Crystal & Symmetry & System & Method & Remark & Result \\
\hline
single Cr adatom on unpassivated Ti-terminated TiN(111) & - & - & rev-vdW-DF2 & the same calculation in r2SCAN+rVV10 missed its lab check on barriers; the program warned about an electronic state & ΔE$_{hop}$, easy direction 0.119 eV \\
amorphous SiO2 with 4.1 Si-CH3 per nm² & - & Al atom (bonded to 3 Cl, and to O of the surface) of intact adsorbed AlCl3, coverage 0.69 per nm² & r2SCAN+rVV10 & one small patch, and a learned potential made the glass & smallest bonded Al–Cl distance 2.11 Å; d$_{max}$(Al–Cl) 2.12 Å; distance from adsorbate Al to the bonded surface O atom 1.93 Å; vertical distance above the highest heavy atom of the adsorbate-free surface 0.4 Å \\
the gas-phase dissociative ionization e⁻ + YS → Y⁺ + S + 2 e⁻ & - & - & r2SCAN-D4//ωB97X-D3(BJ) & not checked against measurements; a ground state's spin is unsure & minimum energy thermochemically required for the reaction at 0 K 11.73 eV \\
borophosphosilicate glass with three B and two P to 14 Si (modelled as Si28B6P4O75) & - & reaction B-O + NH3 → B-NH2 + H-O of one molecule with one B-O bond, at the bond with the lowest transition state found & rev-vdW-DF2 on r2SCAN+rVV10 geometries & barely checked against measurements; the glass is a bond-switching model; probably about 0.2 eV too low, to judge by coupled cluster on molecules & barrier height from the molecule's lowest-energy configuration adjacent to the bond 1.03 eV \\
ZB Al$_{0.67}$Sc$_{0.33}$N containing 2.08% lutetium (cation basis) & - & stress-free, one quasi-random Al31Sc16LuN48 cell & r2SCAN+rVV10 & - & average QTAIM atomic charge of Al 2.48 e; average QTAIM atomic charge of Sc 1.86 e; average QTAIM atomic charge of Lu 1.89 e; average QTAIM atomic charge of N -2.26 e \\
H interstitial near the SiO$_2$–Si(111) interface & - & 2.5 Å into the Si from interface 2, bonded to 2 Si at charge +1, bonded to 1 Si at charge -1 & HSE06 hybrid DFT & one site in one model; this method missed its lab check; includes rebonding & mass-weighted displacement ΔQ between charge states +1 and -1 5.1 amu^½ Å \\
amorphous InGaZnO4 of low density (5.24 g/cm³) & - & In atom (bonded to 5 O; to 4 O without the defect; 3.32 Å from the defect) at interstitial H (charge -1; as H on metal; nearest metals Zn at 1.6 Å, In at 2.0 Å, Ga at 2.9 Å, Ga at 3.1 Å and In at 3.3 Å) & r2SCAN meta-GGA & not checked against measurements; a learned potential made the glass; usually not the lowest form at this charge; without the cell's charged background, about 0.2 eV higher per unit of positive charge; with the core hole its sign may differ & In 1s binding energy shift in the initial-state approximation, relative to the In mean in the pristine film -0.01 eV; initial-state chemical shift of the In 1s XPS binding energy from the same atom's defect-free value -0.47 eV \\
the Σ3 (774)/(558)[1-10] asymmetric tilt grain boundary in bcc Nb & - & - & r2SCAN + Landauer transport & this method missed its lab check; may depend on the cell's size; may not be converged & AR 0.706 fΩ m²; average probability that an electron coming from the (774) grain is reflected 56.8 %; average probability that an electron coming from the (558) grain is reflected 57.1 %; conductance per area from the Landauer formula 0.8067 ×10¹⁵ S/m² \\
a-Si$_3$N$_4$ surface bearing 4.3 NH$_2$ groups and 4.3 NH groups per nm² & - & reaction N-H* + MoCp2H2 → N-MoH(C5H5)2* + H2 (MoCp2H2 = bis(cyclopentadienyl)dihydridomolybdenum) at a full inhibitor layer of acetylacetone (enol) (bound by Hacac + NH2* → C5H7O2* + NH3; 3.4 per nm²), less one molecule per cell,, 1.16 nm² cell, gas at 10 Pa & transition-state theory on HSE06-D3(BJ)//r2SCAN+rVV10 & not checked against measurements; a spectator ligand has slipped on or left its metal; an unconfirmed saddle; its edge-sharing tetrahedra may be unusually reactive; one patch of a glass that a learned potential made; the separated products may be too high; the slab has a lower form; with estimated vibrations & log10(net TOF / s⁻¹) at 150 °C, without competing reactions -34.0; log10(net TOF / s⁻¹) at 250 °C, without competing reactions -27.8; log10(net TOF / s⁻¹) at 350 °C, without competing reactions -23.6 \\
gaseous Hf(OMe) & - & name: methoxohafnium & ωB97M-V//ωB97X-D3(BJ) & - & ground-state multiplicity 2 \\
aqueous cleavage of the Ge-Si bond of Ge(OSiH3)2(SiH3)-SiH3 (a cluster model of SiGe under its native oxide) by water & - & 3 further explicit waters, in pure water, direct path with no adduct & LC-ωPBE-D3(BJ)/SMD//B3LYP-D4 & this method missed its lab check; in ωB97M-V/SMD it lies below a neighboring minimum, so is no barrier from that side & Gibbs free energy of TS2 (2 H transfers) relative to the separated reactants at 25 °C 157.5 kJ mol⁻¹ \\
O(2×2)/Ru(0001) surface with hcp-site O at 1/4 ML coverage & - & S atom (bonded to H and C, and to Ru of the surface; donating an H bond to O) of intact adsorbed BuSH, coverage 0.99 per nm² & r2SCAN+rVV10 & - & interatomic distance between bonded S and H atoms 1.35 Å; interatomic distance between bonded S and C atoms 1.84 Å; distance from adsorbate S to the bonded surface Ru atom 2.40 Å; H-bond distance between its own H and the accepting O atom 2.26 Å; vertical distance above the highest heavy atom of the adsorbate-free surface 1.2 Å \\
bare Co(0001) & - & tetrakis(dimethylamido)hafnium adsorbed on a full inhibitor layer of acetylacetone (enol) (bound by Hacac → C5H7O2* + ½ H2; 2.7 per nm²), less one molecule per cell,, 1.47 nm² cell, gas at 10 Pa & transition-state theory on r2SCAN+rVV10 & not checked against measurements; with estimated vibrations & log10 of the equilibrium fractional coverage by the intact molecule at 250 °C, ignoring reactions -12.2 \\
gaseous TeHI⁻ & - & doublet, anion of: hydridoiodotellurium & ωB97X-D3(BJ) & - & Hirshfeld atomic charge of Te -0.37 e; Hirshfeld atomic charge of H -0.04 e; Hirshfeld atomic charge of I -0.59 e; Hirshfeld ρ$_s$(Te) 0.63; Hirshfeld ρ$_s$(H) 0.01; Hirshfeld ρ$_s$(I) 0.36 \\
GaAs & - & phosphorus atom occupying a gallium lattice site, net spin 0 μB at charge +2 and 1 μB at charge +1 & HSE06 hybrid DFT & such values missed their lab check & emission linewidth at 0 K for electron capture by the +2 charge state 0.14 eV; 0 K emission peak width (FWHM) for capture of a VBM hole by the +1 charge state 0.14 eV \\
Rh & Fm$\bar{3}$m, cubic & W dissolved & r2SCAN meta-GGA & this method missed its lab check on differences between solutes & equilibrium vacancy-mechanism diffusion activation energy Q, measured from its lowest-energy site 4.18 eV \\
hydroxylated monoclinic ZrO2(-111), with 4.5 bridging OH per nm², carrying the product of MoCl5 → MoCl4* + Cl* & - & reaction MoCl4* + H2 → MoHCl3* + HCl, 1.33 nm² cell, gas at 10 Pa & transition-state theory on ωB97M-V//r2SCAN+rVV10 & not checked against measurements; an unconfirmed saddle; the precursor's own reaction is doubtful; the reference surface relaxed to a lower form; with estimated vibrations & Arrhenius activation energy referenced to the adsorbed state at 250 °C 1.79 eV; log10 of the surface reaction rate constant relative to the adsorbed state, k in s⁻¹, T = 250 °C -4.8; log10 γ (γ = reaction probability per collision) at 250 °C -18.4 \\
Al & Fm$\bar{3}$m, cubic & brittle cleavage along a (111) sheet of Te solutes occupying Al lattice sites, 3.63 Te per nm² or 1 per 4 primitive cells of the plane, neutral cell, cut between atomic planes 2.30 Å apart, with Te in the crystal before cleaving & r2SCAN meta-GGA & the guests' form in the crystal is probably only metastable & Te Bader charge -1.74 e; d$_{min}$(Te-Al) 2.82 Å; expansion perpendicular to the sheet 0.23 Å \\
the gas-phase reaction ZrCp(OEt)3 → ZrCp(OEt)2 + OEt & - & - & PBE0-D3(BJ) & - & reactant Zr-O distance to the leaving group 1.937 Å; total Mayer-Wiberg bond order to the leaving ligand 0.96; relaxed force constant of the bond that breaks 321 N/m; QTAIM charge of the leaving ligand in the reactant -0.65 e; D$_e$ to unrelaxed fragments 481 kJ mol⁻¹ \\
amorphous In-Ga-Zn-O (In:Ga:Zn = 1:1:4) & - & Zn atom (bonded to 4 O; 3.81 Å from the defect) at an O vacancy (charge +2; the missing O was bonded to 2 Ga and 1 Zn; nearest metals Zn at 2.6 Å, Ga at 3.0 Å, Zn at 3.1 Å, Ga at 3.1 Å and In at 3.1 Å) & r2SCAN meta-GGA & such values missed their lab check; a learned potential made the glass; includes a lasting rearrangement of the glass & ⁶⁷Zn quadrupole coupling constant (C_Q) 18.1 MHz; quadrupolar asymmetry parameter η$_Q$ 0.88 \\
clean Si$_{0.5}$Ge$_{0.5}$(001)-(2×1) & - & reaction SiH3CH3(g) → SiH2CH3* + H* (dissociative adsorption) at the two atoms of one dimer (bare Si and bare Si), 2.46 nm² cell & r2SCAN+rVV10 & this method missed its lab check on barriers; one random arrangement of the alloy & activation barrier relative to the adsorbed state 0.25 eV; transition state energy with respect to the isolated reactants -0.26 eV; E$_a$,rev 2.01 eV; energetic span δE, max(E$_j$ − E$_i$) with state j after state i 0.25 eV \\
amorphous In-Ga-Zn-O (In:Ga:Zn = 1:1:2) & - & O atom (neighbours Ga at 1.86 Å (which has 4 O), Zn at 2.06 Å (4 O), In at 2.12 Å (6 O), In at 2.23 Å (6 O)), defect-free, quenched sample 5 & HSE06 ΔSCF on r2SCAN geometries & not checked against measurements; a learned potential made the glass & O 1s chemical shift in binding energy, referenced to the average of all O sites in the defect-free film 0.46 eV \\
bare W(110) slab & - & reaction [C5H7O2]* + Hf(NEtMe)4 → NEtMe* + [C5H7O2]Hf(NEtMe)3* (Hf(NEtMe)4 = tetrakis(ethylmethylamido)hafnium) at a full inhibitor layer of acetylacetone (enol) (bound by Hacac → C5H7O2* + ½ H2; 2.7 per nm²), 1.48 nm² cell & r2SCAN+rVV10 & not checked against measurements; from a constrained structure, not a true saddle & TS energy relative to separated reactants 4.05 eV; activation energy from the adsorbed state 4.94 eV \\
the aqueous equilibrium [WO2(OH)(H2O)3]⁺ ⇌ [WO2(OH)2(H2O)2] + H⁺ & - & - & ωB97M-V/SMD//B3LYP-D4 with 12 explicit outer waters & this method missed its lab check; the method's mean absolute error on like measurements is 1.6 log units & pK_a at 25 °C 1.5; standard molar Gibbs energy of reaction at 25 °C 8.5 kJ mol⁻¹ \\